First-principles data

When the (112̄0) ordered AlP₀.₅As₀.₅ surface (R3m) (7.9 Å thick) is calculated with PBE, the valence band maximum below the vacuum level is 5.55 eV.

We ran vdW-DF-cx on a (110) slab of RuNiAl₂ intermetallic (P4/mmm) (4.2 Å thick) and found that its DOS near EF (about ±0.2 eV) is 0.840 states/eV per atom.

We ran PBE on the (0001) surface of Ni2O3 (R-3c) (4.4 Å film) and found that its mean nearest-neighbour distance is 1.834 Å, its vertical distance between the film's topmost and bottommost nuclei is 2.984 Å and its shortest interatomic distance is 1.819 Å.

When the (001) rutile vanadium dioxide surface (5.4 Å thick) is calculated with LDA, the work function φ is 5.33 eV. In the lab, VO2 (P21/c) shows a work function of 4.81 eV.

We ran HSE06@PBE on a (101̄1) slab of carbon (C) (R3̄) (13.4 Å thick hydrogen-passivated film) and found that its CBM depth below vacuum is 0.78 eV.

We ran PBE on CoNi4Al5 (P4/m) and found that its mean atomic volume is 12.0 A^3/atom.

When SrBiSbO₆ (P312) is calculated with HSEsol, the computed energy band gap is 3.17 eV.

When a 2D slab of ordered W₀.₅Mo₀.₅Se₂ (Pmma) (N = 4 layers) is calculated with optB88-vdW, the directionally averaged hole effective mass (harmonic mean) is 0.956 m_0.

When In_Sn in a sheet of tin monoxide (SnO) (5.56% In substitution) is calculated with revPBE+D3(BJ) (remark: doubtful: the average over energy may be far from the value at the Fermi level itself, and can even change the other way), the DOS near EF (about ±0.4 eV) is 0.084 states/eV per atom.

We ran LDA on a (110) slab of TiRuNiAl intermetallic (P4mm) (4.3 Å thick) and found that its work function φ is 4.50 eV.

We ran LDA on P substituting for O in MgO (I4/mmm) (under +0.8% of biaxial strain in the (001) plane, 1 in 27) (remark: doubtful: it includes the strain energy of another functional's geometry) and found that its energy of substitution is 10.15 eV.

When Ba3Zn3As2TeO14 (P321) is calculated with PBE, the mass per unit volume is 5.091 g cm⁻³, the mean nearest-neighbour distance is 1.938 Å, the a-axis lattice constant is 8.794 Å, the c-axis lattice parameter is 5.404 Å and the average distance d_avg from As to the 4 nearest atoms is 1.726 Å.

When a (001) slab of CoRu intermetallic (Cmcm) (5.9 Å thick) is calculated with PBEsol, the DOS near EF (about ±0.2 eV) is 1.244 states/eV per atom, the spin polarization around the Fermi energy is -17.79 % and the maximum site-projected spin moment is 1.333 Bohr magnetons.

When the (001) surface of rutile MoO2 (P42/mnm) (5.4 Å film) is calculated with revPBE, the DOS near EF (about ±0.2 eV) is 0.255 states/eV per atom.

We ran PBE on a (112̄0) slab of CoCu intermetallic (R3̄m) (7.4 Å thick) and found that its work function φ is 3.84 eV.

We ran PW91 on AlInCO (P3m1) (remark: doubtful) and found that its average Fermi velocity is 3.928 10⁵ m/s.

When the rhodium platinum oxide RhPtO₄ (Cmmm) is calculated with PBE, the computed energy band gap is 0.00 eV.

When the (100) TiTaGe₂Si₂ surface (C2) (4.3 Å thick) is calculated with rev-vdW-DF2 (remark: doubtful: it includes the strain energy of another functional's geometry), the surface energy is 1.57 J/m2.

When Ba_Rb (next to 4 As, 4 Ca, 4 Rb and 2 Sb) in ordered RbCaAs₀.₅Sb₀.₅ (P4mm) (biaxial ε∥ = +1.5% on (001), 25% Ba) is calculated with PBEsol, the a-axis lattice constant is 5.292 Å, the c-axis lattice parameter is 8.019 Å, the average distance from the dopant site to its 14 nearest neighbors is 4.019 Å and the ΔV_atom/V_atom is -0.381 %.

When NbAlMo intermetallic (P3m1) is calculated with PBEsol, the mean atomic volume is 16.0 A^3/atom.

We ran PET-MAD-S 1.6 (machine-learned potential) on the (110) B2 LaZn surface (8.0 Å thick) and found that its surface energy is 0.84 J/m2.

We ran r2SCAN on Ga₂Al₂NP₃ (Pm) and found that its computed energy band gap is 0.00 eV.

We ran PBE on a (111) slab of gold (Au) (Fm3̄m) (4.7 Å thick) (remark: doubtful: it includes the strain energy of another functional's geometry) and found that its surface energy is 0.53 J/m2. Experiment gives Au (Fm-3m) a mean surface energy of 1.4 J/m² (solid-vapor).

When the (111) Cu3Au-type MnZn₃ surface (6.6 Å thick) is calculated with PBEsol (remark: not the ground state; doubtful: it includes the strain energy of another functional's geometry), the surface energy is 1.38 J/m2.